First-principles data

Task: estimate the HSE06 result for Mn3FeB4 [Pm] (remark: doubtful).
Answer: heat of formation -0.13 eV/atom

Task: estimate the PBEsol result for BeCdHgSe3 [Cm].
Answer: heat of formation -0.49 eV/atom

Task: estimate the PBEsol result for Zr2TiAl [Fm-3m].
Answer: heat of formation -0.16 eV/atom

Task: estimate the PBEsol result for NbNiCuIn [F-43m].
Answer: heat of formation -0.08 eV/atom

Task: estimate the r2SCAN result for Rh3Cu [P4/mmm].
Answer: heat of formation 0.03 eV/atom

Task: estimate the TM result for Sr2CdS3 [Immm].
Answer: heat of formation -1.68 eV/atom

Task: estimate the HSE06 result for Li2RhO2F [P-3m1].
Answer: heat of formation -1.95 eV/atom

Task: estimate the LDA result for Ba2CaSiO [C2/m] (remark: doubtful: it includes the strain energy of another functional's geometry).
Answer: heat of formation -1.39 eV/atom